Within MACE-MPA-0 (machine-learned potential), In2AlAsSb2 in P3m1 is found to have a volume per atom of 31.7 Å³ per atom.
trigonal Nb₂MgBa₃O₉ in P3̄m1 was studied in SevenNet-l3i5 (machine-learned potential), where its E_form equals -2.86 eV atom⁻¹.
A two-dimensional structure of GeSb₂Te₄ was studied in vdW-DF, where its computed E_g equals 0.88 eV.
Within r²SCAN, trigonal HgSiN₂ in P3m1 (P = 7.5 GPa) is found to have a volume per atom of 11.8 Å³ per atom.
Within GGA-PBEsol, rhombohedral GaAl₂ScO₆ in R3 is found to have an E_form of -2.91 eV atom⁻¹.
Within GGA-PBE, trigonal K₃Cl₂Br in P3̄m1 ((0001) biaxial strain, ε = -1%) is found to have a lowest q = 0 optical phonon frequency ν_opt (minus sign if imaginary) of 72.60 cm⁻¹.
Pb2AsTaO6 in Amm2 (+2% uniaxial strain along [001]) was studied in GGA-PBE, where its computed E_g equals 0.98 eV.
Within HSE, SnMoSSe3 in P3m1 is found to have a computed E_g of 0.00 eV.